DFT results

CaPdAs₂O₆ (R3)
functional: r²SCAN
Debye temperature from elastic constants: 336.4 K

NaCa₂PO (P4/mmm)
functional: PBEsol
Debye temperature from elastic constants: 537.9 K

Zn4SSeTe2 (R3m)
functional: PBEsol
Debye temperature from elastic constants: 255.5 K

Cd₃Al₂Te₆ (R3)
functional: PBEsol
Debye temperature from elastic constants: 162.9 K